Q: What does DFT-HSE06 give for Ba2ZrTiO6 [P4mm]?
A: The mean atomic volume is 13.8 Å³/atom.

Q: What does DFT-r2SCAN give for VMnOsSi [F-43m]?
A: The enthalpy of formation is -0.45 eV/atom.

Task: estimate the r2SCAN+rVV10 result for Sr2Ba2P2Te [No. 166].
Answer: computed energy band gap 1.70 eV

Q: What does DFT-HSE06 give for CsGa3As2S2 [I-4m2]?
A: The computed energy band gap is 1.78 eV.

Task: estimate the DFT-r2SCAN result for FeNiB2 [Pmn21].
Answer: magnetic moment per atom 0.44 Bohr magnetons per atom

Q: What does DFT-r2SCAN give for CdLi2SiO4 [No. 111]?
A: The magnetic moment per atom is 0.00 Bohr magnetons per atom.

Q: What does DFT-r2SCAN give for MnTaN2 [Cmcm]?
A: The density ρ is 10.68 g/cm³, the decomposition energy (negative if stable) is 73 meV/atom, the cohesive energy E_c is 6.13 eV/atom and the N(E_F) is 0.16 per eV per atom.

Task: estimate the DFT-r2SCAN result for NiCs2Sb2 [No. 63].
Answer: mean atomic volume 38.0 Å³/atom

Q: What does DFT-r2SCAN give for La2Hg3Ga [P6/mmm]?
A: The G-modulus is 31 GPa and the Young's modulus of elasticity is 80 GPa.

Q: What does DFT-r2SCAN give for Ti5Hf7Sb4As2 [No. 38]?
A: The mean atomic volume is 19.4 Å³/atom.

Task: estimate the r2SCAN+rVV10 result for Al(SeO3)Br·6H2O [R3c].
Answer: magnetic moment per atom 0.00 Bohr magnetons per atom

Q: What does r2SCAN+U+V (U and V by linear response) give for CrFeBr4 [No. 7] (element: Cr)?
A: The largest atomic magnetic moment from r²SCAN+U+V is 3.67 μ_B.